- interface between Ag(111) and YAlO3(100) (orthorhombic perovskite structure): r2SCAN+rVV10 spacing 2.28 Å
- interface between W(110) and MgO(001) (rock salt structure): r2SCAN+rVV10 spacing 2.53 Å
- Ga(010) on YAlO3(001) (orthorhombic perovskite structure): r2SCAN+rVV10 spacing 1.73 Å
- interface between Rh(001) and CaWO4(001) (scheelite structure): r2SCAN+rVV10 spacing 1.96 Å
- Ti(0001) on ZrO2(100) (polar orthorhombic hafnia structure): r2SCAN+rVV10 spacing 1.14 Å
- interface between Co(0001) and B2O3(01−11) (trigonal boria structure): r2SCAN+rVV10 spacing 2.01 Å
- interface between Zr(0001) and O-terminated PdCoO2(0001) (delafossite structure): r2SCAN+rVV10 spacing 1.51 Å
- interface between CuZn(110) and ZnTiO3(0001) (ilmenite structure): r2SCAN+rVV10 spacing 1.92 Å
- interface between Ni(001) and ZrO2(−111) (baddeleyite structure): r2SCAN+rVV10 spacing 1.48 Å
- interface between In(101) and ZrO2(001) (baddeleyite structure): r2SCAN+rVV10 spacing 2.21 Å
- interface between Y(0001) and BeO(10−10) (wurtzite structure): r2SCAN+rVV10 spacing 2.49 Å
- interface between Cr(110) and Al2SiO5(101) (andalusite structure): r2SCAN+rVV10 spacing 1.52 Å
- Ag(001) on Zr-ended SrZrO3(101) (orthorhombic perovskite structure): r2SCAN+rVV10 spacing 2.30 Å
- interface between Re(0001) and SiO2(110) (rutile structure): r2SCAN+rVV10 spacing 2.02 Å
- interface between Ga(010) and SiC(110) (zinc blende structure): r2SCAN+rVV10 spacing 1.80 Å
- interface between Na(110) and TiO2(001) (brookite structure): r2SCAN+rVV10 spacing 1.51 Å